Simulation summary

PBEsol (partly with r²SCAN force constants) + T-matrix and Boltzmann transport run on c-boron nitride, substitutional iron on the boron site, neutral charge state, spin moment 5 μB, defect density 1×10²⁰ cm⁻³, within the RTA at 300 K (remark: the same calculation in r2SCAN missed its lab check; leaves out scattering by the defect's spin or reorientation) finished: 50% accumulation frequency of the lattice thermal conductivity = 10 THz, phonon MFP at 50% thermal conductivity accumulation = 94 nm
PBEsol (partly with r²SCAN force constants) + T-matrix and Boltzmann transport run on diamond cubic Si [Fd-3m], Sb on Si's site, charge +1, no free-carrier scattering, 1e20 defects/cm³, 300 K, relaxation-time approximation (remark: the same calculation in r2SCAN missed its lab check on dopants that give free carriers) finished: 50% accumulation frequency of the lattice thermal conductivity = 1.5 THz, phonon MFP at 50% thermal conductivity accumulation = 820 nm